Computed values

| Compound | System | Theory | Remark | Result |
|---|---|---|---|---|
| Au_4 cluster on the clean wurtzite ZnO(10-10) surface | energetically best mounded or standing shape | r2SCAN+rVV10 | - | r_min(Au-Au) within the cluster 2.51 Å; shortest distance to a surface O atom 2.06 Å; Q_Bader of the cluster -0.11 e; μ_spin(cluster), Hirshfeld 0.0 μ_B; adhesion energy relative to the free cluster frozen in its supported geometry (positive = bound) 4.33 eV |
| Au5 cluster adsorbed on clean alpha-Al2O3(0001) | energetically best mounded or standing shape | r2SCAN+rVV10 | - | r_min(Au-Au) within the cluster 2.53 Å; shortest distance to a surface O atom 2.11 Å; Q_Bader of the cluster -0.35 e; μ_spin(cluster), Hirshfeld 0.8 μ_B; adhesion energy relative to the free cluster frozen in its supported geometry (positive = bound) 4.64 eV |
| a 4-atom Au cluster on Ru(0001), with a quarter layer of O in hcp hollows (2×2) | lowest flat-lying form | r2SCAN+rVV10 | the slab's magnetism may be an artefact | r_min(Au-Au) within the cluster 2.77 Å; shortest distance to a surface Ru atom 2.62 Å; Q_Bader of the cluster -0.60 e; μ_spin(cluster), Hirshfeld 0.0 μ_B; adhesion energy relative to the free cluster frozen in its supported geometry (positive = bound) 8.96 eV |
| 4-atom Au cluster on the TiN(111) surface terminated with a monolayer of O substituting for the next N layer | energetically best mounded or standing shape | r2SCAN+rVV10 | an idealized termination | r_min(Au-Au) within the cluster 2.51 Å; shortest distance to a surface O atom 2.11 Å; Q_Bader of the cluster 0.17 e; μ_spin(cluster), Hirshfeld 0.0 μ_B; adhesion energy relative to the free cluster frozen in its supported geometry (positive = bound) 1.89 eV |
| Au_5 on bare Ge(100)-p(2×2) featuring buckled surface dimers, no passivation | minimum-energy surface-parallel geometry | r2SCAN+rVV10 | may include a change of the surface itself | r_min(Au-Au) within the cluster 2.68 Å; shortest distance to a surface Ge atom 2.41 Å; Q_Bader of the cluster -1.14 e; μ_spin(cluster), Hirshfeld 0.0 μ_B; adhesion energy relative to the free cluster frozen in its supported geometry (positive = bound) 9.05 eV |
| a 2-atom Au cluster on θ-TaN(0001), with a full layer of NH in the places of the next N | lowest flat-lying form | GGA-PBEsol | an idealized termination | r_min(Au-Au) within the cluster 2.55 Å; shortest distance to a surface H atom 2.14 Å; Q_Bader of the cluster -0.40 e; μ_spin(cluster), Hirshfeld 0.0 μ_B; adhesion energy relative to the free cluster frozen in its supported geometry (positive = bound) 0.87 eV |
| Au_5 cluster on the clean m-HfO2(-111) surface | minimum-energy surface-parallel geometry | r2SCAN+rVV10 | - | r_min(Au-Au) within the cluster 2.57 Å; shortest distance to a surface O atom 2.14 Å; Q_Bader of the cluster -0.20 e; μ_spin(cluster), Hirshfeld 0.9 μ_B; adhesion energy relative to the free cluster frozen in its supported geometry (positive = bound) 3.75 eV |
| Au_2 on clean GaAs(110) | minimum-energy surface-parallel geometry | r2SCAN+rVV10 | - | r_min(Au-Au) within the cluster 2.75 Å; shortest distance to a surface Ga atom 2.48 Å; Q_Bader of the cluster -0.52 e; μ_spin(cluster), Hirshfeld 0.0 μ_B; adhesion energy relative to the free cluster frozen in its supported geometry (positive = bound) 3.76 eV |